Simulation summary

According to r²SCAN+U, FeYbNaO$_{3}$ (No. 12) has a magnitude of the Yb spin magnetic moment with spin-orbit coupling of 0.77 μB, a magnitude of the Fe spin magnetic moment with spin-orbit coupling of 3.45 μB and a net spin moment with SOC of 4.91 μB per formula unit.
According to r²SCAN, SnFe$_{4}$Nb (No. 216) has a magnitude of the Nb spin magnetic moment with spin-orbit coupling of 1.00 μB, a magnitude of the Fe spin magnetic moment with spin-orbit coupling of 2.66 μB and a net spin moment with SOC of 8.91 μB per formula unit.
According to r²SCAN+rVV10, MnBi$_{2}$S$_{4}$ (No. 227) has a magnitude of the Mn spin magnetic moment with spin-orbit coupling of 4.16 μB.
At the r²SCAN level, IrFeCaC$_{2}$ (No. 8) shows a magnitude of the Fe spin magnetic moment with spin-orbit coupling of 1.08 μB.
According to r²SCAN+rVV10, PaBi$_{3}$Tl$_{3}$Te$_{8}$ (No. 166) has a magnitude of the Pa spin magnetic moment with spin-orbit coupling of 0.76 μB.
At the r²SCAN level, Hf5Fe4Rh (P4/mmm) shows a magnitude of the Fe spin magnetic moment with spin-orbit coupling of 1.22 μB.
At the r²SCAN+rVV10 level, RbNiUSe3 (Cmcm) shows a magnitude of the Ni spin magnetic moment with spin-orbit coupling of 0.78 μB, a magnitude of the U spin magnetic moment with spin-orbit coupling of 1.78 μB and a net spin moment with SOC of 0.91 μB per formula unit.
According to r²SCAN+rVV10, ReAlCl$_{8}$ (No. 63) has a magnitude of the Re spin magnetic moment with spin-orbit coupling of 1.05 μB and a net spin moment with SOC of 1.95 μB per formula unit.
According to r²SCAN, VHf$_{5}$Si$_{4}$ (No. 83) has a magnitude of the V spin magnetic moment with spin-orbit coupling of 1.44 μB.
At the r²SCAN level, NiPt (Pmc21) shows a magnitude of the Ni spin magnetic moment with spin-orbit coupling of 0.97 μB, a magnitude of the Pt spin magnetic moment with spin-orbit coupling of 0.33 μB and a net spin moment with SOC of 1.22 μB per formula unit.
According to r²SCAN, InIrRhZr (No. 216) has a magnitude of the Rh spin magnetic moment with spin-orbit coupling of 0.28 μB, a magnitude of the Ir spin magnetic moment with spin-orbit coupling of 0.15 μB and a net spin moment with SOC of 0.44 μB per formula unit.
According to r²SCAN, NpMnRbO$_{6}$ (No. 149) has a magnitude of the Mn spin magnetic moment with spin-orbit coupling of 2.42 μB.
At the r²SCAN level, NbTa$_{2}$Ti$_{8}$ (No. 12) shows a magnitude of the Nb spin magnetic moment with spin-orbit coupling of 0.40 μB and a net spin moment with SOC of 1.57 μB per formula unit.
At the r²SCAN level, GdSnGe (Cmcm) shows a magnitude of the Gd spin magnetic moment with spin-orbit coupling of 7.10 μB.
According to r²SCAN, MnAu6Zn12 (R-3) has a magnitude of the Mn spin magnetic moment with spin-orbit coupling of 3.92 μB and a net spin moment with SOC of 4.20 μB per formula unit.
According to r²SCAN, Y3Ir2In (P4/mmm) has a magnitude of the Ir spin magnetic moment with spin-orbit coupling of 0.22 μB.
At the r²SCAN level, ReU$_{2}$Si$_{3}$ (No. 194) shows a magnitude of the U spin magnetic moment with spin-orbit coupling of 1.05 μB and a net spin moment with SOC of 2.82 μB per formula unit.
At the r²SCAN level, NaLi2NpS4 (I-4m2) shows a magnitude of the Np spin magnetic moment with spin-orbit coupling of 2.18 μB.
According to r²SCAN+rVV10, Pb2NpCl8 (C2/m) has a magnitude of the Np spin magnetic moment with spin-orbit coupling of 2.69 μB and a net spin moment with SOC of 2.87 μB per formula unit.
At the r²SCAN level, Sn$_{3}$Co (No. 64) shows a magnitude of the Co spin magnetic moment with spin-orbit coupling of 1.03 μB.
At the r²SCAN level, AlPd$_{6}$W (No. 123) shows a magnitude of the W spin magnetic moment with spin-orbit coupling of 0.00 μB and a net spin moment with SOC of 0.00 μB per formula unit.
According to r²SCAN+U, WTl$_{2}$RbF$_{6}$ (No. 12) has a magnitude of the W spin magnetic moment with spin-orbit coupling of 1.48 μB and a net spin moment with SOC of 2.96 μB per formula unit.
According to r²SCAN+rVV10, NiPu$_{2}$Sb$_{4}$ (No. 115) has a magnitude of the Pu spin magnetic moment with spin-orbit coupling of 4.60 μB.
At the r²SCAN level, tetragonal USi$_{2}$ shows a magnitude of the U spin magnetic moment with spin-orbit coupling of 1.91 μB.